{"compound": "(100) SrRuSb₂ surface", "space_group": "P4/nmm", "system": "4.4 Å thick layer", "method": "PBEsol", "surface energy γ [J m-2]": 0.84}
{"compound": "Cd₅ZnSTe₅", "space_group": "P3m1", "system": "Cu_Cd (site 4 of 5), 1 of 15 replaced", "method": "r2SCAN+D3(BJ)", "remark": "doubtful: the moment doesn't fit the electron count, so bands are partly filled on this k-mesh", "net spin magnetic moment per cell [Bohr magnetons]": 0.556, "largest local magnetic moment (spin contribution) [Bohr magnetons]": 0.168}